Simulation summary

ordered Ta<sub>0.5</sub>Nb<sub>0.5</sub>N (No. 36)
functional: PBEsol
formation energy from the elements: -1.37 eV per atom

KPbIrH<sub>6</sub> (No. 156)
functional: PBEsol
formation energy from the elements: -0.18 eV per atom

CaHgNi<sub>4</sub> (No. 216)
functional: OFR2
formation energy from the elements: -0.10 eV per atom

Hg<sub>2</sub>Zn<sub>2</sub>STe<sub>2</sub>Se (No. 6)
functional: LDA
remark: doubtful: it includes the strain energy of another functional's geometry
formation energy from the elements: -0.33 eV per atom

LaAgAs (No. 194)
functional: r²SCAN+D3(BJ)
formation energy from the elements: -0.94 eV per atom

Rb<sub>2</sub>NaLiSe<sub>2</sub> (No. 115)
functional: LDA
formation energy from the elements: -1.17 eV per atom

SnReS<sub>4</sub> (No. 160)
functional: r²SCAN+D3(BJ)
formation energy from the elements: -0.30 eV per atom

V<sub>2</sub>TaNbC<sub>4</sub> (No. 10)
functional: HSE06
formation energy from the elements: -0.60 eV per atom